Simulation summary

* monoclinic CsScP2Se3S4 in C2, #5: r2SCAN+rVV10 E(VB) − E(VB−1) 0.08 eV